Calculated properties

Compound	Method	Remark	Enthalpy change of the reaction at 298 K [eV]
reaction Rh(C2H4)2Cp(g) + AlI3(g) + 1/2 H2(g) → RhAl(s) + CpH(g) + 2 C2H4(g) + 3/2 I2(g)	ωB97M(2) with measured sublimation enthalpies and rev-vdW-DF2's formation energy of the solid	the same calculation in ωB97M-V missed its lab check	1.49